SbGaSe2Te in R3m, sheet, 1 layer
functional: optB88-vdW
remark: doubtful
valence band maximum below the vacuum level: 4.66 eV

tetragonal MoBaS4(001) surface in I41/a, 4.1 Å thick layer
functional: r2SCAN
valence band maximum below the vacuum level: 6.13 eV

germanium phosphide, sheet
functional: LDA
valence band maximum below the vacuum level: 5.80 eV

orthorhombic TlYBr4(010) surface in Cmmm, 15.7 Å thick layer
functional: PBE
valence band maximum below the vacuum level: 6.28 eV

gallium selenide, sheet
functional: LDA
valence band maximum below the vacuum level: 5.71 eV

trigonal Al2AsSb(11-20) surface in P3m1, 6.3 Å thick layer
functional: HSE06
valence band maximum below the vacuum level: 5.56 eV

beta-PbO in Pbcm, sheet, 2 layers
functional: PBE+D3
valence band maximum below the vacuum level: 4.63 eV

WSSe, Cr substitutional on W in a sheet, Cr doping level: 8.33%
functional: PBEsol
remark: doubtful
valence band maximum below the vacuum level: 5.12 eV